First-principles data

crystal; space group; system; functional; remark; result
Heusler VFe2Al; -; +0.5% biaxial strain in the (001) plane; PET-OMat-S (machine-learned potential); -; average volume per atom 12 Å3/atom
TiTa2CrN4 (titanium tantalum chromium nitride); R3m, #160; -; LDA; doubtful: it includes the strain energy of another functional's geometry; formation energy -1.6 eV/atom
NbIrCoCu; F-43m; -; MACE-MPA-0 (machine-learned potential); without LO-TO splitting; ω_max(Γ) 193 cm-1
In2Ga3P2Sb3; R3m; -; LDA; doubtful: it includes the strain energy of another functional's geometry; formation energy -0.1 eV/atom